{"formula": "AgCu2NaSe2", "sg": "P4/nmm", "xc": "hybrid DFT (HSE06)", "calculated band gap [eV]": 0.06}